{"formula": "tetragonal ordered InAs0.5P0.5", "sg": "P4/mmm, tetragonal", "xc": "GFN1-xTB (tight binding)", "energy relative to the P4/nmm order [meV/atom]": -19.29}
{"formula": "monoclinic NiFe2Se4", "sg": "C2/m, monoclinic", "case": "-0.75% biaxial strain in the (001) plane", "xc": "PBEsol+DMFT", "largest lasting moment of a d shell in the paramagnet [μB]": 1.946, "largest instantaneous moment of a d shell [μB]": 2.470, "mass enhancement of the quasiparticles": 3.661}
{"formula": "orthorhombic La2BiTe", "sg": "Fddd, orthorhombic", "xc": "PBEsol", "volume [Å³ per atom]": 34}
{"formula": "triclinic C28H12F4N4O2S2", "sg": "P-1, triclinic", "case": "at 1 GPa", "xc": "LDA", "remark": "doubtful: the gap is so narrow that the bands may be inverted", "hole mass (harmonic mean over directions) [m_e]": 1.082}
{"formula": "monoclinic CaMg5Se6", "sg": "C2/m, monoclinic", "case": "+1.6% biaxial strain in the (100) plane", "xc": "HSE06", "volume [Å³ per atom]": 22}
{"formula": "trigonal HfSnSe4", "sg": "P-3m1, trigonal", "case": "+2% biaxial strain in the (0001) plane", "xc": "rev-vdW-DF2", "volume [Å³ per atom]": 26}
{"formula": "In6Ga2N", "sg": "Fm-3m", "case": "on the lattice of Sc6Ga2N", "xc": "PBEsol", "remark": "doubtful", "density of states within about 0.2 eV of the Fermi level [states/eV per atom]": 0.296}
{"formula": "PbGeAs2", "sg": "I-42d", "xc": "LDA", "volume [Å³ per atom]": 25}